compound, space group, method, remark, bulk modulus [GPa]
tetragonal Zr₂Ti₄CrN₇, I4/mmm, MACE-MPA-0 (machine-learned potential), not the ground state, 231